Computed values

| formula | symmetry | system | theory | remark | result |
|---|---|---|---|---|---|
| In4Al2P3As3 | Cm | - | DFT (r2SCAN) | - | electron effective mass 0.10 m0 |
| HfZrO4 (HZO) | #115 | [001] axis strained by +3%, remaining dimensions unchanged | DFT-PBE | doubtful | hole conductivity effective mass (directional harmonic mean) 1.329 m0 |
| InAlB2N4 | #156 | keeping the GaAlB2N4 lattice | DFT-PBEsol | - | mean nearest-neighbor separation 1.644 angstrom; average distance from the In site to its 4 nearest neighbors 1.988 angstrom |
| Sr2NbTiO6 | #123 | +4.5% biaxial strain in (001), no Poisson relaxation | DFT-PBE | - | theoretical Eg 0.0 eV |